Formula, System, Theory, Remark, Internuclear distance r between the attacked titanium and the leaving oxygen [Å], r(Ti_attacked–H_mol) for the molecule's attacking atom [Å], H–H separation between the attacking and transferring atoms of the molecule [Å], Internuclear distance r from the migrating H to the leaving-group O [Å]
amorphous SrTiO3, "reaction Ti-O + H2 → Ti-H + H-O of one molecule with one Ti-O bond, at one 1.79 Å bond picked for a low transition state, with the attacked Ti bonded to 5 O, and the leaving O to 1 Ti and 3 Sr at angles of 108°, 119° and 131° to the bond, in the product", r2SCAN+rVV10, a learned potential made the glass; other bonds change too; reducing the cations instead may be far more favourable; the attacked bond doesn't fully break, 2.15, 1.81, 2.16, 0.99